DFT results

HSE06 on r2SCAN+rVV10 geometries run on Pca2₁ ZrO2 with an uncompensated oxygen-vacancy concentration of 1.56% of the O sublattice, shift-across path via Pbcm (O crosses the cation planes), homogeneous reversal, Zr32O63 cell, zero stress finished: calculated energy band gap (at the transition state) = 2.5 eV
hybrid DFT (HSE06) run on zinc-blende GaP, Ga vacancy, charge 0, spin 3/2, about Td symmetry, nucleus: P with 4 Ga at 2.36 to 2.38 Å, 3.9 Å from the atom with the most spin, mean of 12 alike (remark: the isotropic part lacks core polarization) finished: ³¹P Fermi contact hyperfine constant = 11.2 MHz, ³¹P anisotropic hyperfine coupling constant b (A∥ = a + 2b) = 5.30 MHz
ωB97X-D3(BJ) run on gaseous POBr3⁺, doublet, cation of: tribromooxophosphorus finished: minimum Hirshfeld spin population on any Br atom = 0.01, maximum Hirshfeld net spin (α − β) at any one bromine centre = 0.29
r2SCAN molecular dynamics run on initially clean Si(100)-p(2×2) (asymmetric dimers) with 0.8 HCl/nm² added, recoil ejection of Cl from the surface, PKA: outermost Cl with 1 Cl–Si bond to the surface, E_PKA = 5.064 eV, direction: outward normal, cell: 1.18 nm², temperature: 0 K, one trajectory finished: force pulling the Cl atom back toward the surface at 10.14 fs = 2.52 eV/Å, force pulling the Cl atom back toward the surface at 22.36 fs = 2.24 eV/Å, force pulling the Cl atom back toward the surface at 35.56 fs = 1.77 eV/Å, force pulling the Cl atom back toward the surface at 53.16 fs = 1.10 eV/Å, force pulling the Cl atom back toward the surface at 75.16 fs = 0.48 eV/Å
r2SCAN-D4//ωB97X-D3(BJ) run on the gas-phase dissociative electron attachment e⁻ + Htriaz → triaz + H⁻, parent molecule: 1,3-diisopropyltriazene, triaz: the neutral radical of the 1,3-diisopropyltriazenido ligand (remark: not checked against measurements) finished: thermodynamic threshold (T = 0 K) = 2.88 eV
PBEsol + Landauer transport run on interface between bcc Mo(110) and fcc Cu(111) containing 15.5 oxygen atoms per square nanometer, stack given from the bottom upwards, 11:14 matched surface cells, coherency strain up to 1.7%, azimuthal misorientation 4° between successive crystals' close-packed rows (remark: the same calculation in r2SCAN missed its lab check on sharp joins of pure metals; an idealized interface) finished: RA = 6.15 fΩ m², mean electron reflection probability for incidence from the lower Mo = 88.1 %, mean electron reflectivity seen from the upper Cu = 87.2 %, ballistic Landauer conductance per unit area = 0.1425 ×10¹⁵ S/m²
r2SCAN+rVV10 run on pristine W(110), tetrakis(dimethylamido)hafnium adsorbed on a full inhibitor layer of ethanethiol (bound by EtSH → C2H5S* + ½ H2; 6.1 per nm²), 1.48 nm² supercell finished: interatomic distance of the closest molecule–inhibitor hydrogen–hydrogen pair = 2.13 Å, Δz of the precursor's Hf from the undisturbed layer's top heavy atom, positive above it = 3.9 Å, Bader charge of the adsorbate = 0.02 e
PBEsol ΔSCF on r2SCAN+rVV10 geometries run on amorphous Si2N2O with 1.7 NH2, 3.4 OH and 3.4 NH per nm², C atom (in C5HF6O2, which has no bond to the surface; bonded to H and 2 C) of reacted hexafluoroacetylacetone (enol) (split into C5HF6O2 (with no bond to the surface) and H (on N)), adsorbed at a surface density of 0.85 × 10¹⁴ per cm² (remark: not checked against measurements; one small patch, and a learned potential made the glass; the surface is metastable, as it has a lower form; other products may be lower) finished: C 1s binding energy shift vs. C bound to H and 2 C in gaseous hexafluoroacetylacetone = -2.79 eV
DFT (PBEsol) run on Pca2₁ ZrO2 with 6.25% Ga on cation sites, compensated by vacancies on 1.56% of O sites, film orientation (001), biaxial strain 0%, alloy model: one Zr30Ga2O63 SQS, domain state: single, tensor axes: 1 = long axis, 3 = P direction from the fluorite reference (remark: not checked against measurements) finished: C11 = 315 GPa, C22 = 366 GPa, C33 = 373 GPa, C23 = 128 GPa, C13 = 102 GPa, C12 = 128 GPa
a mean-field microkinetic model on optB88-vdW//rev-vdW-DF2 (worse than guessing on published processes) run on thermal ALD of Mo on Mo(110) from MoBr4, then B2H6, doses: 10 Pa for 2 s then 100 Pa for 10 s, with 5 s purges (remark: this model missed its lab check; self-limited growth, with solid B favoured) finished: net GPC (Mo, 300 °C) = 5.0 atoms/nm², net GPC (Mo, 400 °C) = 6.0 atoms/nm²
rev-vdW-DF2 run on CH2(ads) → CH(ads) + H(ads) on Si-terminated PtSi(011) (axes b < a < c) finished: length of the breaking C-H bond in the transition state = 1.88 Å, imaginary frequency of the transition state (magnitude, rigid slab) = 938 1/cm, net Bader charge of the adsorbate at the transition state = -1.37 e, ΔE_ZPE‡ for the forward reaction = -0.17 eV
CCSD(T)//ωB97X-D3(BJ) run on gas-phase dissociative ionization e⁻ + Rh(C4H6) → Rh⁺ + 1,3-C4H6 + 2 e⁻, ligand: butadiene (remark: not checked against measurements; a large triples correction; an atom's spin-orbit lowering may be too small) finished: thermodynamic threshold (T = 0 K) = 9.59 eV
transition-state theory with Eckart tunneling on r2SCAN-D4//ωB97X-D3(BJ) run on the gas-phase reaction RuO4 + B(OH)(OSiH3)2 → RuO3(OB(OSiH3)2)(OH), second reactant: a molecular model of boron's hydroxyl; surface modeled: silica (remark: not checked against measurements) finished: base-10 logarithm of the limiting high-pressure rate constant k_∞ in cm³ molecule⁻¹ s⁻¹ at 100 °C = -28.8, base-10 logarithm of the limiting high-pressure rate constant k_∞ in cm³ molecule⁻¹ s⁻¹ at 200 °C = -25.8, base-10 logarithm of the limiting high-pressure rate constant k_∞ in cm³ molecule⁻¹ s⁻¹ at 300 °C = -23.9, base-10 logarithm of the limiting high-pressure rate constant k_∞ in cm³ molecule⁻¹ s⁻¹ at 400 °C = -22.5
PBEsol ΔSCF on r2SCAN+rVV10 geometries run on hydroxyl-covered monoclinic HfO2(001) with a bridging OH density of 7.6 × 10¹⁴ cm⁻², surface Hf atom (bonded to 6 O, and to O of the adsorbate; 1.1 Å below the adsorbate-free surface's top heavy atom) beside the adsorbed product of the step O-H* + MoO2Cl2 → O-MoO2Cl* + HCl, adsorbed at a surface density of 0.95 × 10¹⁴ per cm² (remark: its lab check passed, but had no case like this; the product may have lower forms; less sure for a transition metal in a compound) finished: Hf 4f7/2 chemical shift referenced to the substrate's own Hf 4f7/2 line = -0.13 eV
PBE0-D3(BJ)/SMD//B3LYP-D4 run on aqueous reaction of the HF2⁻ ion with Ti(OH)3–OSi(OH)3 (a molecular model of titanium silicate) to cleave the Ti–O linkage, explicit solvation by 3 further H2O, 1 mol dm⁻³ etchant, mechanism in which the metal first coordinates the new ligand (remark: this method missed its lab check; the metal has fewer neighbors than in many solids, so may react far more easily than its film; the metal may hold too few waters; ωB97M-V's barriers on metals are below measured ones; forms with a further bridge, which can be much lower, were left out) finished: ΔG‡(25 °C, largest rise from reactants or any earlier minimum) = 45.2 kJ/mol, log10 of the per-bond transition state theory rate in s⁻¹ at 25 °C in 1 M etchant = 4.9
DFT (LDA) run on wurtzite ZnO with Li on 16.7% of the cation sites and Y on 16.7% of the cation sites, stress-free, one quasi-random Zn32Li8Y8O48 cell, single domain (remark: not checked against measurements) finished: e33 piezoelectric coefficient = 1.60 C/m², e31 piezoelectric coefficient = -0.54 C/m², e15 piezoelectric coefficient = -0.45 C/m², substrate-clamped piezoelectric coefficient (e31,f) = -1.44 C/m²